Simulation summary

Sn₂ScLa₃ in #71; r2SCAN; mean Bader charge (La) 1.10 e; mean Bader charge (Sc) 0.86 e; mean Bader charge (Sn) -2.08 e
Pt₆PdTi in #123; r2SCAN; mean Bader charge (Ti) 1.71 e; mean Bader charge (Pd) 0.12 e; mean Bader charge (Pt) -0.31 e
CdNaGe in #44; r2SCAN; mean Bader charge (Na) 0.82 e; mean Bader charge (Cd) -0.14 e; mean Bader charge (Ge) -0.68 e
InZn₂Mg in #38; r2SCAN; mean Bader charge (Mg) 1.52 e; mean Bader charge (Zn) -0.72 e; mean Bader charge (In) -0.07 e